The reaction Br(g) → Br(surface) on initially bare Si0.5Ge0.5(100), with buckled dimers (p(2×2)), after adsorbing 9.8 Br per nm² (cell area 1.23 nm²) was studied in rev-vdW-DF2//r²SCAN+rVV10 (remark: r2SCAN+rVV10 missed its lab check on metals; a rebuilt layer, which a real surface needn't reach; one random arrangement of the alloy), where its cumulative average reaction energy up to this coverage, starting from zero equals -2.80 eV. The reaction OH(surface) + 1/2 F2(g) → F(surface) + 1/2 O2(g) + 1/2 H2(g) on partially F-substituted Si(100)-(2×1) with one OH and one H per dimer and all OH on the same side of the row, 3.4 OH nm⁻² exchanged for F (cell area 1.18 nm²) was studied in r²SCAN+rVV10 (remark: this method missed its lab check on metals), where its cumulative average reaction energy up to this coverage, starting from zero equals -0.69 eV. The reaction N(g) → N(surface) on bare Cu(100) following nitrogen adsorption, 1.0 × 10¹⁴ cm⁻² N added (cell area 1.01 nm²) was studied in RPBE//r²SCAN+rVV10 (remark: r2SCAN+rVV10 missed its lab check), where its cumulative average reaction energy up to this coverage, starting from zero equals -4.07 eV. The reaction HCl(g) → HCl(surface, split or whole) on hydroxyl-terminated m-HfO2 (-111), 2.3 terminal plus 2.3 bridging OH per nm², at a HCl coverage of 3.1 per nm² (cell area 1.31 nm²) was studied in rev-vdW-DF2//r²SCAN+rVV10 (remark: not checked against measurements; a rebuilt layer, which a real surface needn't reach), where its cumulative average reaction energy up to this coverage, starting from zero equals -1.56 eV and its average ΔE of reaction over the coverage range from 1.5 per nm² to the present coverage equals -1.44 eV. The reaction NH2(surface) + HBr(g) → Br(surface) + NH3(g) on β-Si3N4(0001) with 6.0 NH2 and 6.0 NH per nm², in which Br has replaced 0.7 NH2 per nm² (cell area 1.50 nm²) was studied in RPBE//r²SCAN+rVV10 (remark: not checked against measurements), where its cumulative average reaction energy up to this coverage, starting from zero equals -0.41 eV. Within rev-vdW-DF2//r²SCAN+rVV10, the reaction HI(g) → I(surface) + 1/2 H2(g) on initially bare Ir(111), after adsorbing 1.3 I per nm² (0.76 nm² cell) (remark: r2SCAN+rVV10 missed its lab check) is found to have a cumulative average reaction energy up to this coverage, starting from zero of -1.98 eV. Within rev-vdW-DF2//r²SCAN+rVV10, the reaction Cl(g) → Cl(surface) on bare Al(110) following chlorine adsorption, 8.9 × 10¹⁴ cm⁻² Cl added (cell area 0.90 nm²) (remark: r2SCAN+rVV10 missed its lab check; a rebuilt layer, which a real surface needn't reach) is found to have a cumulative average reaction energy up to this coverage, starting from zero of -3.71 eV. Within HSE06//r²SCAN+rVV10, the reaction HF(g) → HF(surface, split or whole) on amorphous SiO2 with OH (rearranged, 1.4 HF adsorbed per nm²) (cell area 1.45 nm²) (remark: not checked against measurements; a rebuilt layer, which a real surface needn't reach; one patch of a glass that a learned potential made) is found to have a cumulative average reaction energy up to this coverage, starting from zero of -0.89 eV and an average ΔE of reaction over the coverage range from 0.7 per nm² to the present coverage of -0.71 eV.